{"formula": "NH2/NH-terminated β-Si3N4(0001) (6.0 NH2 nm⁻², 6.0 NH nm⁻²)", "case": "band of the bend of NH bonded to Hf and Si (one mode per cell) at the reacting site after the step N-Hf(NH2)(NEtMe)2* + NH3 → N-Hf(NH2)2(NEtMe)* + HNEtMe (earlier: Hf(NEtMe)4 binds at N-H and loses NEtMe as HNEtMe, then NH3 replaces the grafted group's NEtMe with NH2, releasing HNEtMe), 1.5 nm² cell", "xc": "GGA-PBEsol", "remark": "such values missed their lab check in r2SCAN+rVV10; the product may have lower forms", "harmonic frequency ω [cm⁻¹]": 953}
{"formula": "α-cristobalite SiO2(101) with 4.9 single silanols per nm²", "case": "band of the bend of OH bonded to Si (one mode per cell) at the reacting site after the step O-H* + Hf(OEt)4 → O-Hf(OEt)3* + EtOH, 1.6 nm² cell", "xc": "GGA-PBEsol", "remark": "such values missed their lab check in r2SCAN+rVV10; the product may have lower forms", "harmonic frequency ω [cm⁻¹]": 1118}
{"formula": "otherwise hydrogen-terminated Si(110) surface", "case": "band of the scissor of SiH2 bonded to C and Ge (one mode per cell) at the reacting site after the step SiH3CH3(g) → SiH2CH3* + H* (at two bonded surface atoms (bare Ge and bare Ge)), 1.3 nm² cell", "xc": "GGA-PBEsol", "remark": "the product may have lower forms", "harmonic frequency ω [cm⁻¹]": 881}
{"formula": "hydroxylated (001) surface of monoclinic HfO2 with 7.6 bridging OH groups per nm²", "case": "band of the antisymmetric Hf-O stretch of O bonded to three Hf (mixed with the symmetric Hf-O stretch of OH bonded to two Hf; the 3rd highest in wavenumber of 3 such; one mode per cell) at the reacting site after the step O-H* + HfCl4 → O-HfCl3* + HCl, 1.1 nm² cell", "xc": "GGA-PBEsol", "remark": "such values missed their lab check in r2SCAN+rVV10; the product may have lower forms; less sure, as it couples to atoms that were held", "harmonic frequency ω [cm⁻¹]": 490}
{"formula": "clean Ge(100)-p(2×2) with buckled dimers", "case": "band of the Ge-O stretch of O bonded to Ge and Mo (one mode per cell) at the reacting site after the step MoO2Cl2 → MoO2Cl* + Cl*, 1.3 nm² cell", "xc": "GGA-PBEsol", "remark": "the product may have lower forms", "harmonic frequency ω [cm⁻¹]": 463}